Q: What does DFT (LDA) give for the lanthanum praseodymium chloride LaPrCl6 in P-6, no. 174?
A: The net magnetic moment μ is 0.2 μB per atom.